First-principles data

Crystal, System, Method, Transition-state interatomic distance of the H–Cl bond made in the reaction [Å], TS bond length of the As–H bond that is cleaved [Å], TS bond length of the Ga–Cl bond that is cleaved [Å], "Lower bound on ν‡ (imaginary mode, absolute value) [cm^-1]"
otherwise clean GaAs(001)-c(4×4)α, "reaction AsH3(g) + Cl* → AsH2* + HCl(g) (exchange with a surface group; the molecule's H atom bonds to the surface group's Cl atom, and the rest of the molecule stays on the surface) at a surface Ga atom, a neighbouring As bears H, the dimer is the middle one of its block, 1.28 nm² cell", r²SCAN+rVV10, 1.55, 1.81, 2.48, 644